MoSi<sub>2</sub> (I4/mmm), V_Mo–H complex, H coordinated by 1 Si by PBEsol on rescaled r2SCAN geometries (remark: not checked against measurements) -> binding energy of interstitial H to the vacancy (positive if they attract, without zero-point energy) 0.54 eV, binding energy of interstitial H to the vacancy (positive if they attract, with zero-point energy from r2SCAN) 0.57 eV